Simulation summary

one Ne atom on free-standing pristine monolayer InSe; rev-vdW-DF2 on r2SCAN+rVV10 geometries (remark: r2SCAN+rVV10 missed its lab check on the few such cases measured; partly strain, at r2SCAN+rVV10's lattice constant); permeation TS energy (gas-phase reference) 2.35 eV; translocation barrier measured from the physisorption minimum 2.37 eV; energy barrier from the in-pore well to the highest point of the permeation path 1.41 eV
In-Ga-O in the amorphous phase (In:Ga at. ratio 2:1), O atom (bonded to 3 In and 1 Ga; to 2 In and 1 Ga without the defect; 2.34 Å from the defect) at an O vacancy with one H 4.3 Å away (charge -1; as H on metal; the missing O was bonded to 2 In and 1 Ga; the metals nearest to the vacant site are In at 1.8 Å, In at 2.0 Å, In at 2.2 Å, In at 2.3 Å and In at 3.8 Å); LAK on r2SCAN geometries (remark: such values missed their lab check; a learned potential made the glass; it may ionize in a larger cell; metals trap two of the electrons, and in HSE06 such forms are almost never as stable as charge +1; the sign means little, as η is near 1); ¹⁷O quadrupole coupling C_Q (eQV_zz/h) -2.63 MHz
α-cristobalite SiO2(101) surface with 4.9 single silanol groups per nm², C atom (bonded to 3 H and C; one of 6 alike) of intact adsorbed La(iPrCp)3, coverage 0.61 per nm²; r2SCAN ΔSCF on r2SCAN+rVV10 geometries (remark: not checked against measurements); core-level C 1s binding-energy shift (relative to C bonded to 3 H and C in gaseous La(iPrCp)3, a mean over 6 such atoms) -0.41 eV; initial-state part of the C 1s shift (relative to C bonded to 3 H and C in gaseous La(iPrCp)3, a mean over 6 such atoms) -0.04 eV; final-state (screening) part of the C 1s shift (relative to C bonded to 3 H and C in gaseous La(iPrCp)3, a mean over 6 such atoms) -0.37 eV
uncovered (100) face of copper, O atom (bonded to O, and to 2 Cu of the surface; one of 2 alike) of intact adsorbed O2, coverage 0.99 per nm²; r2SCAN on r2SCAN+rVV10 geometries; Bader charge on O in the ground state -0.56 e; q_Bader(O) with the core hole (hole charge included) -0.42 e; change in adsorbate Bader electron population from the ground state to the core-hole state (overestimates electron transfer) 0.78
Rh(acac)(cod) adsorbed on Rh(211), acac: acetylacetonate, cod: 1,5-cyclooctadiene; detailed balance with unit sticking on r2SCAN+rVV10//rev-vdW-DF2 (remark: the same calculation in rev-vdW-DF2 missed its lab check on binding energies; the slab's lower magnetic state isn't used); log10 of the thermal desorption rate constant k_des in s⁻¹ at 200 °C -26.8; log10 of the thermal desorption rate constant k_des in s⁻¹ at 300 °C -18.8; log10 of the thermal desorption rate constant k_des in s⁻¹ at 400 °C -13.2
titanium disilicide (TiSi2) (space group Fddd), self-supporting film (orientation (111), thickness 1.24 nm), with a the shortest axis and c the longest, 20 atomic layers, both faces Si-terminated and cut 0.28 Å above the next Si layer, with 4.4 H atoms/nm² adsorbed in an ordered layer on the top face, 300 K, current along [10-1]; RPBE on rescaled r2SCAN geometries (remark: not checked against measurements); ballistic-limit G/W (chemical potential shift Δμ = -0.2 eV) 6.73 G₀/nm; ballistic-limit G/W (chemical potential shift Δμ = -0.1 eV) 5.95 G₀/nm; ballistic-limit G/W (chemical potential shift Δμ = +0.1 eV) 5.31 G₀/nm; ballistic-limit G/W (chemical potential shift Δμ = +0.2 eV) 5.35 G₀/nm
4H-SiC (space group P63mc), Mg on Si's site next to Si on C's site, 4H polytype, charge -1, spin 1/2, on the quasi-cubic site of C and the quasi-cubic site of Si, about C3v symmetry, nucleus: C with 4 Si at 1.87 to 1.90 Å, 3.26 Å from the atom with the most spin, mean of 3 alike; HSE; ¹³C hyperfine tensor eigenvalue with the smallest absolute value 11.7 MHz; middle principal component of the carbon-13 HFC tensor (ordered by magnitude) 12.0 MHz; largest-magnitude principal value of the ¹³C hyperfine tensor 19.9 MHz; core polarisation term of the ¹³C isotropic HFCC -2.57 MHz
clean MgO(100) after replacing O with 2 F at 2.8 nm⁻², recoil ejection of F from the surface, kick along the outward normal to the F atom, which has 4 F-Mg bonds to the surface and lies 2.01 Å below the highest atom, 1.41 nm² cell at 0 K, one trajectory after a recoil of 17.41 eV; r2SCAN molecular dynamics; kinetic energy of F along the surface normal at t = 37.01 fs 4.61 eV; kinetic energy of F along the surface normal at t = 44.47 fs 3.94 eV; kinetic energy of F along the surface normal at t = 53.44 fs 3.45 eV; kinetic energy of F along the surface normal at t = 61.58 fs 3.20 eV
amorphous InGaZnO4 with 6.9 OH per nm², band of the O-H stretch of weakly hydrogen-bonded OH bonded to Ga (one mode per cell) at the reacting site before the step O-H* + AlMe3 → O-AlMe2* + CH4, 1.2 nm² cell; r2SCAN+rVV10 (remark: not checked against measurements; one small patch, and a learned potential made the glass); absolute IR intensity A per cell (E-field perpendicular to the surface) 0.9 km/mol
clean InAs(110), reaction H2O(g) → OH* + H* (dissociative adsorption; OH goes to the In atom and H to the As atom) at two bonded surface atoms (bare In and bare As), 1.57 nm² cell; r2SCAN+rVV10; TS distance between the O and In atoms that become bonded 2.08 angstrom; TS distance between the H and As atoms that become bonded 1.65 angstrom; transition-state interatomic distance of the O–H bond broken in the reaction 1.55 angstrom; lower bound on ν‡ (imaginary mode, absolute value) 502 1/cm
reaction of MoBr4(g) with 3 SiH3CH3(g) to give MoSi2(s), SiBr4(g), 3 H2(g) and 3 CH4(g); ωB97M-V with measured sublimation enthalpies and rev-vdW-DF2's formation energy of the solid (remark: this method missed its lab check); 298 K reaction enthalpy -5.52 eV
a-InGaZnO (In:Ga:Zn = 1:3:6), O atom (neighbours Zn at 1.91 Å (which has 4 O), Zn at 1.94 Å (4 O), In at 2.14 Å (5 O), In at 2.37 Å (4 O); 3.3 Å from the defect) at an O vacancy holding one H (charge -1; as H on metal; the missing O was bonded to 3 In and 1 Zn; nearest metals In at 2.1 Å, Zn at 2.3 Å, In at 2.4 Å, In at 2.4 Å and In at 3.1 Å); HSE06 ΔSCF on r2SCAN geometries (remark: not checked against measurements; a learned potential made the glass; it may ionize in a larger cell; metals trap two of the electrons, and in HSE06 such forms are almost never as stable as charge +1; without the cell's charged background, about 0.2 eV higher per unit of positive charge); core-electron binding energy shift ΔCEBE of O 1s from the O mean in the defect-free film -0.93 eV
amorphous In-Ga-Zn oxide (In:Ga:Zn = 2:1:2), O atom (bonded to 2 In and 1 Ga; 3.22 Å from the defect) at an O vacancy holding two H (charge 0; as two H on metals; the missing O was bonded to 2 In and 1 Zn; nearest metals Zn at 2.0 Å, In at 2.1 Å, Zn at 2.9 Å, In at 3.1 Å and Zn at 3.4 Å); HSE06 on r2SCAN geometries (remark: such values missed their lab check; a learned potential made the glass; includes a lasting rearrangement of the glass); ¹⁷O quadrupole coupling C_Q (eQV_zz/h) 6.23 MHz
alpha-aluminium oxide, carbon dopant on an oxygen site next to interstitial copper (C_O–Cu_i), charge +1, spin 1, about C1 symmetry, nucleus: Cu with 1 C at 1.89 Å, 5 O at 1.98 to 2.11 Å and 2 Al at 2.21 to 2.27 Å, part of the defect, 1.89 Å from the atom with the most spin; DD-PBE0 on HSE06 geometries; spin-up minus spin-down electron count in the atom's Voronoi cell 0.568 electrons
gas-phase dissociation Sc(NMe2)2(OH)⁺ → Sc(NMe2)(OH)⁺ + NMe2; ωB97M-V//ωB97X-D3(BJ) (remark: not checked against measurements); ΔE_diss(0 K) 2.10 eV
gaseous Hf(NMe2)2(OH)2, name: bis(dimethylamido)dihydroxohafnium; binary-encounter-Bethe (BEB) theory on G0W0 levels//ωB97X-D3(BJ) (remark: not checked against measurements); σ_ion (total, electron impact, 8 eV) 0.0189 Å²; σ_ion (total, electron impact, 10 eV) 0.683 Å²; σ_ion (total, electron impact, 12 eV) 1.64 Å²; σ_ion (total, electron impact, 15 eV) 4.34 Å²; σ_ion (total, electron impact, 20 eV) 10.1 Å²; σ_ion (total, electron impact, 30 eV) 18.3 Å²
gaseous Y(OH)2, name: dihydroxoyttrium; binary-encounter-Bethe (BEB) theory on G0W0 levels//ωB97X-D3(BJ) (remark: not checked against measurements); σ_ion (total, electron impact, 50 eV) 9.40 Å²; σ_ion (total, electron impact, 70 eV) 9.75 Å²; σ_ion (total, electron impact, 100 eV) 9.46 Å²; σ_ion (total, electron impact, 200 eV) 7.59 Å²; σ_ion (total, electron impact, 500 eV) 4.54 Å²; σ_ion (total, electron impact, 1000 eV) 2.77 Å²
oxygen dangling bond (two hafnium neighbors) with added hydrogen close to the interface of amorphous HfO2 on single-layer WS2, 1.2 Å into the amorphous HfO2 from interface 1; HSE06+D3(BJ) (remark: one site in one model; a lower structure may be missing; not checked against measurements); energy of the passivation reaction with H2 molecules as the atom reservoir, Fermi level at the mid-gap of monolayer WS2, exothermic < 0 -1.59 eV
O-vacancy–2F complex near the interface of a HfO2 overlayer on Ge(001), 0.4 Å into the amorphous HfO2 from interface 1, the upper (001) face of Ge against HfO2; HISS (remark: one site in one model; shallow levels aren't counted; includes a wider rearrangement of the stack); stable charge state throughout the Ge band gap 0.00 e
beta-Ga2O3 (space group C2/m), Li on Ga's site next to Si on Ga's site, charge +1, spin 1, on the Ga site with 4 O at a mean 1.84 Å and the Ga site with 4 O at a mean 1.84 Å, about C1 symmetry, nucleus: O with 2 Ga at 1.90 to 2.01 Å and 1 Li at 1.95 Å, 2.95 Å from the atom with the most spin; HSE; isotropic ¹⁷O hyperfine constant A_iso -30.0 MHz; ¹⁷O anisotropic hfi parameter (A∥ − a)/2 -63.3 MHz; nuclear quadrupole coupling constant of ¹⁷O -12.4 MHz; asymmetry parameter of the electric-field-gradient (EFG) tensor 0.49; spin-up minus spin-down electron count in the atom's Voronoi cell 0.832 electrons; spin-up minus spin-down s occupation in the atom's PAW sphere 0.013 electrons
Ti2CN (space group I4_1/amd), palladium dopant on a nitrogen site (Pd_N), an ordered alloy; optB86b-vdW on r2SCAN geometries (remark: not checked against measurements); heat of solution of palladium (references: bulk Pd, N2) 6.47 eV
uncovered (111) face of nickel, Zn atom (in C2H5Zn; bonded to C, and to 3 Ni of the surface) of the adsorbed product of the step ZnEt2 → ZnEt* + Et*, coverage 1.20 per nm²; r2SCAN+rVV10 (remark: the product may have lower forms); bonded Zn–C distance 1.96 angstrom; smallest r(Zn–Ni) to a substrate atom 2.44 angstrom; longest adsorbate–surface Zn–Ni bond 2.45 angstrom; height above the topmost non-hydrogen atom of the adsorbate-free surface 2.0 angstrom
the reaction C2* → 2 C* on Al/Cu-terminated η2-CuAl(001) (axes b < c < a); r2SCAN+rVV10//rev-vdW-DF2 (remark: not checked against measurements); reaction energy with each species adsorbed separately 1.14 eV
Al5W (space group P6322), interstitial C next to a vacancy of Al, vacancy on the 2d Al site; GGA-PBEsol (remark: not checked against measurements); ΔEf relative to the most stable C site (Al-rich limit set by E_f = 0 for a native defect) 1.61 eV; ΔEf relative to the most stable C site (W-rich limit set by E_f = 0 for a native defect) 1.12 eV; defect formation energy relative to the lowest-energy C site, with chemical potentials halfway between their extremes 1.37 eV